Computed values

Within r2SCAN+rVV10, a freestanding anatase (I41/amd) TiO2 (101) slab with 6 cation layers (2×1 cell, bare, doped with 2 Lu for Ti and 1 O vacancy per 39 Å² cell, dopants in the middle layers) (remark: not checked against measurements) is found to have an average effective coordination number of Lu of 5.75, a mean Lu bond distance of 2.165 Å, an average Bader charge of Lu of 2.13 e, a closest Lu···Lu contact distance of 3.81 Å, a closest Lu-to-O-vacancy distance of 2.57 Å and an avg. bond-vector change (far from dopants) of 0.07 Å. the gas-phase reaction SiCl(CH3)3 + CH3SH → Si(CH3)3(SCH3) + HCl was studied in transition-state theory with Eckart tunneling on ωB97M-V//ωB97X-D3(BJ) (remark: this method missed its lab check on rates), where its log10 of the bimolecular rate constant in cm³/(molecule·s) at 100 °C (high-pressure limit) equals -34.4, its log10 of the bimolecular rate constant in cm³/(molecule·s) at 200 °C (high-pressure limit) equals -30.2, its log10 of the bimolecular rate constant in cm³/(molecule·s) at 300 °C (high-pressure limit) equals -27.5 and its log10 of the bimolecular rate constant in cm³/(molecule·s) at 400 °C (high-pressure limit) equals -25.5. A surface Si atom (bonded to 2 O and N, and to O of the adsorbate; 1.7 Å below the adsorbate-free surface's top heavy atom) beside reacted O3 (split into O2 (on Si) and H2NO (with NH2 from the slab, with no bond to the surface)) on amorphous Si2N2O terminated with 1.7 NH2, 3.4 OH and 3.4 NH per nm² (coverage 0.85 per nm²) was studied in HSE06 ΔSCF on r2SCAN+rVV10 geometries (remark: its lab check passed, but had no case like this; one small patch, and a learned potential made the glass; the surface is metastable, as it has a lower form; other products may be lower), where its Si 2p3/2 binding energy (referenced to the vacuum level of the adsorbate-free surface, calibrated to one measured line) equals 107.34 eV and its Si 2p3/2 binding energy shift relative to the substrate peak equals 0.64 eV. gaseous WCp(NO) (name: (cyclopentadienyl)(nitrosyl)tungsten) was studied in CCSD(T)//ωB97X-D3(BJ) (remark: not checked against measurements), where its vertical electron detachment energy of the anion equals 1.74 eV. An O atom (bonded to 1 Ga and 2 Zn; 2.81 Å from the defect) at interstitial H (charge -1; as H on metal; nearest metals Zn at 1.6 Å, Ga at 1.8 Å, Zn at 2.9 Å, Ga at 3.0 Å and Ga at 3.3 Å) in amorphous In-Ga-Zn-O (In:Ga:Zn = 1:1:2) was studied in r2SCAN meta-GGA (remark: not checked against measurements; a learned potential made the glass; usually not the lowest form at this charge; includes a lasting rearrangement of the glass; without the cell's charged background, about 0.2 eV higher per unit of positive charge; with the core hole its sign may differ), where its initial-state O 1s core-level binding energy shift relative to the O average in the defect-free film equals -0.24 eV and its ΔE_B(O 1s, initial state) with respect to the same site in the defect-free cell equals -0.31 eV. Ir_Ga in GaN (charge -1, spin 3/2, about C3v symmetry, nucleus: N with 3 Ga at 1.90 to 1.91 Å and 1 Ir at 2.14 Å, 2.14 Å from the atom with the most spin, mean of 3 alike) was studied in HSE06 hybrid DFT, where its l = 1 component of the spin population in the atom's PAW sphere equals 0.088 electrons. Within r2SCAN meta-GGA, O_C in diamond (C) (net spin 0 μB at charge 0 and 1 μB at charge -1) (remark: the spin is unsure; may be a broken-symmetry spin state) is found to have a mass-weighted atomic displacement between the relaxed 0 and -1 charge states of 0.41 amu^½ Å and a maximum atomic displacement between charge states 0 and -1 of 0.08 Å. Within harmonic transition-state theory on rev-vdW-DF2, acac ligand detachment from Mo(acac)3* to give Mo(acac)2* + acac* on Mo(110) with H preadsorbed at 9.1 × 10¹⁴ atoms/cm² (1.75 nm² cell, acac: acetylacetonate) (remark: this method missed its lab check on clean surfaces' barriers; may be too fast, as any rise to the separated fragments isn't counted) is found to have a log10 k_fwd (s⁻¹) at 200 °C of 8.4, a log10 k_fwd (s⁻¹) at 300 °C of 9.2, a log10 k_fwd (s⁻¹) at 400 °C of 9.8 and a log10 of the reactive uptake coefficient at 300 °C, excluding site blocking by the layer of 0.0. B_Ga-As_Ga in GaAs (charge +1, spin 1/2, about Cs symmetry, nucleus: As with 1 As at 2.49 Å and 3 Ga at 2.49 Å, 4.15 Å from the atom with the most spin, mean of 2 alike) was studied in r2SCAN on HSE06 geometries (remark: the isotropic part lacks core polarization; in a test radical the isotropic part was over 25% off the all-electron value), where its isotropic part of the ⁷⁵As hyperfine interaction equals 34.9 MHz and its b(⁷⁵As) (anisotropic hf term, A∥ = a + 2b) equals 27.3 MHz. Pb_In in ordered In0.25Al0.75As in P-43m, #215 (an ordered alloy) was studied in HSE06 hybrid DFT (remark: this method missed its lab check on levels), where its free-to-bound emission linewidth at room temperature (hole capture in charge state 0) equals 0.26 eV. Antisite disorder in ScAl in Pm-3m (long-range order parameter 0.75, where 1 is ordered and 0 random, begun with parallel moments, atoms at rest, averaged over directions, two spin channels in parallel) was studied in LDA + Kubo-Greenwood on PBEsol geometries (remark: not checked against measurements; spin mixing could raise it; relaxed without spin), where its residual resistivity ρ_0 equals 156 uOhm cm. the reaction SiHCl3* → SiHCl2* + Cl* on Si-terminated CoSi2(111) precovered with 0.7 iPr-dad per nm² (1.49 nm² cell, iPr-dad: 1,4-diisopropyl-1,4-diazabutadiene) was studied in optB88-vdW//rev-vdW-DF2 (remark: the same calculation in rev-vdW-DF2 missed its lab check on clean surfaces' barriers), where its activation energy from the adsorbed reactant equals 0.76 eV, its reverse reaction barrier with respect to separately adsorbed products equals 1.62 eV and its E_a,app (from the gas-phase reactant) equals 0.12 eV. Cu on Ga's site in zinc-blende GaP in F-43m (net spin 1 μB at charge -1 and 0 μB at charge -2) was studied in HSE06 hybrid DFT (remark: such barriers missed their lab check, and real ones can be far lower), where its Marcus barrier for hole capture in charge state -2 equals 0.83 eV. the gas-phase abstraction Mo(PhEt)2 + CH3 → Mo(cyclo[C(CH2CH2)CHCHCHCHCH])(PhEt) + CH4 (PhEt: ethylbenzene) was studied in transition-state theory with Eckart tunneling on ωB97M-V//ωB97X-D3(BJ) (remark: not checked against measurements), where its log10 of the bimolecular rate constant in cm³/(molecule·s) at 100 °C (high-pressure limit) equals -19.2, its log10 of the bimolecular rate constant in cm³/(molecule·s) at 200 °C (high-pressure limit) equals -18.0, its log10 of the bimolecular rate constant in cm³/(molecule·s) at 300 °C (high-pressure limit) equals -17.1 and its log10 of the bimolecular rate constant in cm³/(molecule·s) at 400 °C (high-pressure limit) equals -16.4. Au_Ni in Ni3Si in Pm-3m, #221 was studied in r2SCAN meta-GGA (remark: not checked against measurements), where its solution energy of Au relative to bulk Au and bulk Ni equals 1.52 eV. The reaction AlMe3 → AlMe2* + Me* (dissociative adsorption) on bare Cu2O(111) (1.24 nm² cell) was studied in r2SCAN+rVV10 (remark: the reference surface relaxed to a lower form; the saddle covers only part of the step; charges from the smooth valence density), where its Bader net charge of the atoms supplied by the gas, at the transition state equals 0.49 e. An O vacancy with one H 3.6 Å away (charge 0; as H on metal; the missing O was bonded to 1 In, 2 Ga and 1 Zn; the metals nearest to the vacant site are Ga at 1.8 Å, Zn at 2.7 Å, Ga at 3.0 Å, Ga at 3.4 Å and Ga at 3.7 Å) in InGaZnO4 in a low-density amorphous state at 4.75 g/cm³ was studied in r2SCAN meta-GGA (remark: not checked against measurements; a learned potential made the glass; this form is never the stable one in HSE06), where its In, Ga and H hyperfine-induced ESR width (SD of the full spectrum about its centre) equals 171.4 mT, its rms width of the whole ESR spectrum from In, Ga and H hyperfine coupling with the dominant nucleus omitted equals 4.0 mT and its spin-density participation ratio normalised to a cell of about 170 atoms equals 0.016. Within HSE06 ΔSCF on r2SCAN+rVV10 geometries, a surface O atom (bonded to 2 Hf; accepting an H bond from O; 0.7 Å below the adsorbate-free surface's top heavy atom) beside reacted HBr (split into Br (on Hf) and H (on O)) on OH-terminated m-HfO2(001) (7.6 bridging OH nm⁻²) (coverage 0.95 per nm²) (remark: its lab check passed, but had no case like this; other products may be lower) is found to have an O 1s binding energy (referenced to the vacuum level of the adsorbate-free surface, calibrated to one measured line) of 534.68 eV and an O 1s binding energy shift relative to the substrate peak of -0.63 eV. The ligand transfer F* + HBr → Br* + HF, which hands Br to a top Al atom (originally bonded to 4 F and 2 O) on amorphous-phase AlOF (1.39 nm² cell) was studied in RPBE//r2SCAN+rVV10 (remark: not checked against measurements; one site of one small amorphous model; the starting site has a lower form), where its reactant adsorption energy before reaction (negative means binding) equals 0.19 eV, its ΔE_r from isolated reactants to desorbed products equals 0.49 eV, its reaction energy before product desorption, relative to the separated reactants equals 0.80 eV and its desorption energy of the gaseous reaction product equals -0.31 eV. Within r2SCAN ΔSCF, a Zn atom (with a share of the trapped electrons; neighbours O at 1.94, 2.04 and 2.06 Å; nearest metal Zn at 2.44 Å; 4.71 Å from the defect) at interstitial H (charge -1; as a hydroxyl; nearest metals Zn at 2.6 Å, In at 2.6 Å, In at 2.9 Å, In at 2.9 Å and In at 3.0 Å) in amorphous In-Ga-Zn-O (In:Ga:Zn = 2:1:2) (remark: not checked against measurements; a learned potential made the glass; it may ionize in a larger cell; metals trap two of the electrons, and in HSE06 such forms are almost never as stable as charge +1; without the cell's charged background, about 0.2 eV higher per unit of positive charge) is found to have a core-electron binding energy shift ΔCEBE of Zn 2p from the Zn mean in the defect-free film of -0.52 eV. Within r2SCAN meta-GGA, an O atom (bonded to 2 In and 1 Zn; 3.86 Å from the defect) at an O vacancy (charge +2; the missing O was bonded to 3 In; nearest metals In at 1.9 Å, In at 2.0 Å, In at 2.2 Å, In at 3.7 Å and In at 3.9 Å) in amorphous oxide of In and Zn in the atomic ratio 5:1 (remark: not checked against measurements; a learned potential made the glass; without the cell's charged background, about 0.2 eV higher per unit of positive charge; with the core hole its sign may differ) is found to have an initial-state O 1s core-level binding energy shift relative to the O average in the defect-free film of -0.09 eV and a ΔE_B(O 1s, initial state) with respect to the same site in the defect-free cell of 0.20 eV. interstitial carbon near the 4H-SiC(11-20)/SiO2 interface (0.7 Å into the 4H-SiC from interface 2, bonded to 1 C + 3 Si at charge +2, bonded to 1 C + 3 Si at charge -2) was studied in TASK (remark: one site in one model; includes a wider rearrangement of the stack; the defect moves or rebonds away from this site; not converged with the cell's size; the same calculation in HSE06 missed its lab check), where its defect level (0/-2) above E_V of 4H-SiC equals 2.05 eV. a silicon dangling bond back-bonded to three silicon atoms near the interface of HfO2 with Si(001) (0.7 Å into the Si from interface 2, the lower (001) face of Si against HfO2, total charge 0, reaction: Si-H + NH3 → Si-NH2 + H2) was studied in r2SCAN meta-GGA (remark: one path at one site in one model; an end point may not be fully relaxed; more than one step, with one saddle converged; not checked against measurements), where its energy of the transition state with respect to a lone neutral passivated site and a free NH3 molecule equals 0.56 eV. the gas-phase reaction HfCpCl3 + Si(OCH3)(OSiH3)3 → Hf(CH3O)Cl3 + Si(OSiH3)3(cyclo[CHCHCHCHCH]) (second reactant: a molecular model of a methoxy group; surface modeled: silica) was studied in transition-state theory with Eckart tunneling on ωB97M-V//ωB97X-D3(BJ) (remark: not checked against measurements; another of the model's groups binds in the highest saddle, which may lie too low), where its log10 of the ratio of reaction rate to collision rate at 100 °C in the high-pressure limit equals -25.7, its log10 of the ratio of reaction rate to collision rate at 200 °C in the high-pressure limit equals -22.1, its log10 of the ratio of reaction rate to collision rate at 300 °C in the high-pressure limit equals -19.7 and its log10 of the ratio of reaction rate to collision rate at 400 °C in the high-pressure limit equals -18.0.